Computed values

Calculations on a neutral C interstitial defect (Cᵢ) in rock-salt HfN (nitrogen-rich, 32 atoms/cell) with DFT (r2SCAN) (remark: doubtful: it includes the strain energy of another functional's geometry) yield a formation energy of 4.83 eV.
Calculations on KO₃Br (11-20) (R3m) (slab thickness = 12.1 Å) with DFT-PBEsol yield a CBM depth below vacuum of 2.38 eV.